First-principles data

| Formula | System | Method | Remark | Activation barrier relative to the adsorbed state [eV] | Saddle-point energy relative to the separated reactants [eV] | Reverse barrier [eV] |
|---|---|---|---|---|---|---|
| hydroxylated α-cristobalite SiO2(101) with 4.9 single silanols per nm² | etch step (*O)2(*S)SiF + H2O(g) → (*O)(*S)SiF(OH) + *OH (H2O breaking the Si-O back bond; S in place of one of the site's O neighbours), 1.63 nm² cell | ωB97M-V//r2SCAN+rVV10 with a CCSD(T) cluster correction | r2SCAN+rVV10 missed its lab check on barriers | 2.03 | 1.42 | 1.00 |